Simulation summary

| Formula | Symmetry | Case | Theory | Remark | Calculated BGN [eV] | Valence band maximum relative to that of the perfect crystal [eV] | ΔE_c relative to the perfect crystal (positive = higher in energy) [eV] |
|---|---|---|---|---|---|---|---|
| CSi | #186 | intrinsic I_2 fault on the (0001) plane, spacing between periodic images d = 50 Å | r²SCAN | not checked against measurements | 0.334 | 0.041 | -0.293 |